Simulation summary

With DFT-HSE06, we obtain for Ag3CuSi2Te6 in No. 2 a theoretical band gap of 1.3 eV.
With r2SCAN+rVV10, from the Fermi surface, we obtain for AgO2 in No. 164 a mean plasma frequency of 2.93 eV.
Calculations on the (111) InCr2Te4 surface in No. 227 with DFT-r2SCAN yield a surface energy of 0.4 J/m².
Calculations on MnV2O6 in No. 136 with r2SCANh yield an energy of formation of -2.4 eV per atom. When MnV2O6 (C2/m) is measured, the formation enthalpy is -477.9 kcal/mol, or -2.303 eV/atom (298 K, calorimetry).
With r2SCAN+U, we obtain for the (10-17) CdNiO3 surface in No. 148 (no spin) a surface energy of 1.3 J/m².
Calculations on RbPd2Te3 in No. 166 with r2SCAN+rVV10 yield a theoretical band gap of 0.3 eV.
Calculations on Mo2Tc in P42/mmc with r2SCAN+rVV10 yield a volume of 15 Å³ per atom.
Calculations on K4ZnSeS2 in No. 2 with DFT-HSE06 yield a theoretical least direct gap of 2.75 eV, a density of 2.38 g/cm³ and an energy above competing phases of 52 meV/atom.
With DFT-r2SCAN, we obtain for Ca7Si16O39 in No. 147 a bulk modulus of 39 GPa.
Calculations on Mg2Ta3In3Bi7 in No. 129 with r2SCAN, intrinsic part, bands filled at 300 K (remark: two meshes differ by 22) yield a spin Hall conductivity in r2SCAN with the spin along its own flow of 30 ħ/e S/cm.
Calculations on PtAlO2 in No. 166 with DFT-r2SCAN yield a bulk modulus of 239 GPa.
With Boltzmann equation in PET-MAD, on a structure that the potential relaxed and DFT didn't, we obtain for LaBeB3O7 in No. 7 (temperature: 300) a share of the lattice thermal conductivity that is tunnelling between modes at 300 K by the Boltzmann equation in a learned potential of 4.22 %, a share of the heat-carrying phonons' scattering that is by four-phonon collisions at 300 K by the Boltzmann equation in a learned potential of 5.5 %, a free path beyond which half of the heat is carried at 300 K by the Boltzmann equation in a learned potential of 23.6 nm, a lattice thermal conductivity along a at 300 K by the Boltzmann equation in a learned potential of 7.53 W/(m K), a lattice thermal conductivity along b at 300 K by the Boltzmann equation in a learned potential of 11.02 W/(m K) and a lattice thermal conductivity along c at 300 K by the Boltzmann equation in a learned potential of 9.91 W/(m K).